DFT results

With GGA-PBEsol, we obtain for Fe substituting for Ga in chalcopyrite CuGaS2 (I-42d) (1 in 8) a substitution energy of 1.28 eV. With HSEsol, we obtain for the (100) surface plane of tetragonal CdHg₄Se₂Te₃ (I4̄m2, no. 119) (4.5 Å film) a calculated lowest direct band-gap energy E_dir of 1.768 eV. With GGA-PBEsol, we obtain for tetragonal TiTa₄Mn₅ (P4/mmm, no. 123) a lowest ω_opt(Γ) (< 0 if imaginary) of 49.15 cm^-1. Calculations on antimony at the selenium position (site 2 of 3) in monoclinic Cd₂Zn₄S₃Se₃ (Pm, no. 6) (1 in 6) with HSE (remark: doubtful: it includes the strain energy of another functional's geometry) yield a substitution energy of 2.67 eV. Calculations on Hg substituting for Zn (site 2 of 3) in Sr2Zn4In3Ge (C222) (1 in 12) with r²SCAN yield a substitution energy of -0.03 eV. With GGA-PBEsol, we obtain for As substituting for Te in Ag2In2S3Te (C2) (20% As) (remark: doubtful: the moment doesn't fit the electron count, so bands are partly filled on this k-mesh) a cell spin magnetic moment of 0.743 μB and a max. atomic spin moment m_s of 0.175 μB. With TM, we obtain for neutral ruthenium on the tantalum site in cubic TaRu₂Fe (Fm3̄m, no. 225) (32-atom cell, from the pure elements) (remark: doubtful: it includes the strain energy of another functional's geometry) an E_f of 2.43 eV. Calculations on the (010) surface of Ni3AgSn3 (Cm) (8.2 Å film) with r2SCAN+rVV10 yield a DOS within ~0.2 eV of E_F of 0.603 states/eV per atom. With GGA-PBEsol, we obtain for triclinic Rb₄SiO₄ (P1̄, no. 2) a reciprocal of the direction-averaged inverse hole effective mass of 4.293 m0. With GGA-PBEsol, we obtain for molybdenum at the nickel position in trirutile NiTa₂O₆ (1 in 4) a cell spin magnetic moment of 7.997 μB and a max. atomic spin moment m_s of 1.651 μB. With r2SCAN+D3(BJ), we obtain for an atomically thin sheet of monoclinic BiIn₂SbTe₆ (Pm, no. 6) (1 layer) (remark: doubtful) a valence band maximum below the vacuum level of 5.12 eV. Calculations on tetragonal Ni₃GeSe₄ (I4̄2m, no. 121) with MACE-MPA-0 (machine-learned potential) (remark: without LO-TO splitting) yield a highest optical phonon frequency at Γ of 235 cm^-1. With r2SCAN+rVV10, we obtain for the (110) surface plane of tetragonal PdCrO₄ (I4₁md, no. 109) (4.5 Å film) a valence band maximum below the vacuum level of 7.07 eV. With r2SCAN+D3(BJ), we obtain for a neutral missing tellurium atom (next to 2 Zn) in monoclinic Cd₂SnZn₂Te₅ (Cm, no. 8) (30-atom cell) a calculated widest gap in the density of states around E_F of 0.748 eV and a calculated electronic gap between occupied and empty levels of 0.748 eV. With HSE, we obtain for MoSn4S10 (C2/m) (remark: doubtful) a calculated E_g of 0.23 eV. Calculations on tetragonal MgZrSb (I4/mmm, no. 139) with GGA-PBEsol yield a volume per atom of 22.8 Å³ per atom. Calculations on mercury at the indium position in cubic Pd₇In (Fm3̄m, no. 225) (1 in 4) with MS-B86bl yield a DOS within ~0.4 eV of E_F of 1.197 states/eV per atom. Calculations on the (0001) surface plane of rhombohedral Ni₃S₂ (9.3 Å film) with r²SCAN yield a surface energy γ of 1.45 J m-2. With HLE16, we obtain for lead at the gallium position in cubic NaIn₂GaF₆ (Fm3̄m, no. 225) (1 in 4) a cell spin magnetic moment of 1.001 μB and a max. atomic spin moment m_s of 0.183 μB. Calculations on tetragonal Sc₂Zn₂Al (P4/mbm, no. 127) with GGA-PBEsol (remark: without LO-TO splitting) yield a highest optical phonon frequency at Γ of 272 cm^-1. Calculations on monoclinic BaPdIn (C2/m, no. 12) with GGA-PBEsol yield a lowest ω_opt(Γ) (< 0 if imaginary) of 39.99 cm^-1. With WC, we obtain for the (110) surface plane of tetragonal WRh (P4/mmm, no. 123) (11.6 Å film) a DOS within ~0.2 eV of E_F of 0.799 states/eV per atom. Calculations on hexagonal Mg₃Ir₂RhGa₃ (P6̄2m, no. 189) with r²SCAN yield a volume per atom of 15.5 Å³ per atom. Calculations on the (110) surface of ZrPtPdIn (F-43m) (6.9 Å film) with PET-OMAD-S (machine-learned potential) yield a surface energy γ of 1.34 J m-2.